DFT results

transition-state theory on HSE06-D3(BJ)//r2SCAN+rVV10 predicts that MoCl5 adsorbed on a full inhibitor layer of hexanethiol (bound by HexSH + OH* → C6H13S* + H2O; 4.5 per nm²), less one molecule per cell, on amorphous Al2O3 with 7.2 OH per nm² (1.11 nm² cell, gas at 10 Pa) (remark: not checked against measurements; one patch of a glass that a learned potential made; the slab has a lower form; with estimated vibrations) has a log10 θeq of the intact molecule at 400 °C, neglecting reactions of -6.8.